FeMnPt3Ni (space group P4mm), at 4 GPa by r²SCAN (remark: not the ground state) -> average DOS within approximately ±0.2 eV of the Fermi level 0.820 states/eV per atom, spin polarization around the Fermi energy -53.13 %, maximum site-projected spin moment 3.823 μB
δ-Sb₂Te, +1.5% shear strain between [11-20] and [1-100] by HSE06+D3(BJ) -> average DOS within approximately ±0.2 eV of the Fermi level 0.073 states/eV per atom, elastic strain energy 0.748 meV atom⁻¹, τ_shear 0.536 GPa
Mn₃SiTe₄ (space group I4̄2m) by PBEsol (remark: not the ground state) -> average DOS within approximately ±0.2 eV of the Fermi level 0.718 states/eV per atom, spin polarization around the Fermi energy -94.13 %, maximum site-projected spin moment 3.960 μB
La₃Fe₂O₃P₂ (space group I4/mmm) by PBEsol -> average DOS within approximately ±0.2 eV of the Fermi level 0.380 states/eV per atom
ordered Mg₀.₂₅Cd₀.₇₅ (space group Pmmn) by WC -> average DOS within approximately ±0.2 eV of the Fermi level 0.295 states/eV per atom
Ni₂AuIn (space group P4/mmm), -0.75% biaxial strain in the (100) plane by r²SCAN -> average DOS within approximately ±0.2 eV of the Fermi level 0.303 states/eV per atom, average electron speed at the Fermi level 4.172 10⁵ m/s, elastic strain energy 1.273 meV atom⁻¹, average in-plane stress (σxx + σyy)/2 (tensile > 0) -1.761 GPa
SrTiH₄ (space group R3̄m), at 6 GPa by vdW-DF3-opt2 -> average DOS within approximately ±0.2 eV of the Fermi level 0.337 states/eV per atom
TiZr₂N (space group Immm) by rSCAN -> average DOS within approximately ±0.2 eV of the Fermi level 0.667 states/eV per atom, average electron speed at the Fermi level 3.107 10⁵ m/s
Ag₈Zr (space group I4/mmm) by HSE12 -> average DOS within approximately ±0.2 eV of the Fermi level 0.458 states/eV per atom
Ca₂CuGe₂ (space group C2/m), +1% uniaxial strain along [100] by r²SCAN -> average DOS within approximately ±0.2 eV of the Fermi level 0.302 states/eV per atom, elastic strain energy 0.537 meV atom⁻¹, σ (uniaxial, tension positive) 0.946 GPa
TiSi3NbC5 (space group P3m1) by LAK -> average DOS within approximately ±0.2 eV of the Fermi level 0.282 states/eV per atom
IrRuZnGa (space group F4̄3m), +2% biaxial strain in the (110) plane, other dimensions held by OFR2 -> average DOS within approximately ±0.2 eV of the Fermi level 0.981 states/eV per atom, average electron speed at the Fermi level 4.173 10⁵ m/s